Simulation summary

[HSE] TlMgCl3 (space group Pnma): calculated band gap = 5.30 eV
[HSE06 with spin-orbit coupling] bismuth molybdenum oxide (BiMoO4) (space group #63): calculated band gap = 0.00 eV
[r²SCANh] chromium nitride (CrN2) (space group #194): calculated band gap = 1.02 eV
[HSE] thallium telluride (Tl2Te3) (space group #9): calculated band gap = 0.74 eV [measured: Tl2Te3 (C2/c): band gap = 0.7 eV]
[r²SCANh] Be15InSi16As32 (space group I-4): calculated band gap = 0.00 eV
[HSE] zirconium chloride (ZrCl4) (space group #29): calculated band gap = 4.85 eV
[r²SCAN] CGa3N3Si (space group #156): calculated band gap = 2.69 eV
[HSE] strontium aluminum phosphide (Sr3Al2P4) (space group #15): calculated band gap = 1.95 eV